Calculated properties

PBE0 gives B2NP (R3m) ((10-10)-plane biaxial strain: +4.5%) a computed minimum direct band gap of 2.200 eV.

HSE06 gives HfLaNaO4 (P4/nmm) (same cell size and shape as NaLaTiO4) a computed minimum direct band gap of 4.809 eV.

r2SCAN gives Ga2Se2SrTe2 (Cccm) (same cell size and shape as BaGa2Se2Te2) a computed minimum direct band gap of 1.481 eV.

DD-RSH-CAM gives Mg2N3P (Cmc21) a computed minimum direct band gap of 6.935 eV.